Simulation summary

SrPd2Sn (C2/m); r2SCAN meta-GGA; density of states within about 0.4 eV of the Fermi level: 0.516 states/eV per atom; highest zone-centre vibration of the computed cell: 190.3 cm⁻¹